Simulation summary

formula, case, theory, remark, result
La2Si2O7 in the amorphous state, "reaction Si-O + H2 → Si-H + H-O of one molecule with one Si-O bond, at a 1.63 Å scissile bond chosen as representative, where the attacked silicon has 4 O ligands and the leaving oxygen binds 1 Si and 2 La at 103° and 134° to the bond", r2SCAN+rVV10, a learned potential made the glass; other bonds change too; the highest of 2 saddles, zero-point energy correction to the transition-state energy relative to the free gas and the empty glass 0.18 eV
bond-switching model of amorphous SiO2 at normal density, "reaction Si-O + HCl → Si-Cl + H-O of one molecule with one Si-O bond, one bond chosen as representative, 1.61 Å long, coordination 4 O at the attacked Si and 2 Si at the leaving O, angle at that O 146°", r2SCAN+rVV10, the glass is a bond-switching model; the attacked bond doesn't fully break, zero-point energy correction to the transition-state energy relative to the free gas and the empty glass 0.09 eV; change in zero-point energy on reaction (from the free molecule and the empty glass) 0.15 eV
amorphous La2O3, "reaction La-O + H2 → La-H + H-O of one molecule with one La-O bond, at one 2.41 Å bond picked as typical, with the attacked La bonded to 7 O, and the leaving O to 3 La at angles of 104° and 122° to the bond", r2SCAN+rVV10, a learned potential made the glass; other bonds change too; the attacked bond doesn't fully break; includes a lasting rearrangement of the glass; the product is barely a minimum, zero-point energy correction to the transition-state energy relative to the free gas and the empty glass 0.10 eV; change in zero-point energy on reaction (from the free molecule and the empty glass) 0.14 eV
GeSe in the amorphous state, "reaction Ge-Ge + HCl → Ge-Cl + H-Ge of one molecule with one Ge-Ge bond, d(Ge–Ge) = 2.5 Å for a single typical bond, attacked Ge: 3 Se, 1 Ge, leaving Ge: 4 Ge at 82/107/112° to the bond", r2SCAN+rVV10, a learned potential made the glass; other bonds change too, zero-point energy correction to the transition-state energy relative to the free gas and the empty glass -0.04 eV
Ta3N5 in the amorphous state, "reaction Ta-N + CH3OH → Ta-OCH3 + H-N of one molecule with one Ta-N bond, for one 2.11 Å bond chosen for a low-energy transition state, attacked Ta bonded to 6 N, leaving N bonded to 4 Ta at 95°, 119° and 148° to that bond", r2SCAN+rVV10, a learned potential made the glass; other bonds change too; the attacked bond doesn't fully break, zero-point energy correction to the transition-state energy relative to the free gas and the empty glass 0.00 eV; change in zero-point energy on reaction (from the free molecule and the empty glass) 0.14 eV